Simulation summary

Calculations on La on Hf's site in monoclinic HfO2 (space group P21/c) (charge 0, spin 1/2, about C1 symmetry, nucleus: Hf with 7 O at 2.03 to 2.22 Å, 3.12 Å from the atom with the most spin) with PBEsol on HSE06 geometries yield a net unpaired spin inside the atomic Voronoi polyhedron of -0.003 electrons.

With r2SCAN on HSE06 geometries, we obtain for the point defect $\mathrm{Fe_{i}}$ in diamond cubic silicon (space group Fd-3m, no. 227) (charge 0, spin 1, about Td symmetry, nucleus: Si with 4 Si at 2.34 to 2.36 Å, 4.74 Å from the atom with the most spin, mean of 4 alike) a net unpaired spin inside the atomic Voronoi polyhedron of 0.001 electrons.

With DD-PBE0 on HSE06 geometries, we obtain for the point defect $\mathrm{Co_{Si}}$ in 4H-silicon carbide (4H polytype, charge -1, spin 2, on the hexagonal site of Si, about Cs symmetry, nucleus: Si with 4 C at 1.84 to 1.90 Å, 3.08 Å from the atom with the most spin) (remark: the ground state is unsure) a net unpaired spin inside the atomic Voronoi polyhedron of 0.019 electrons.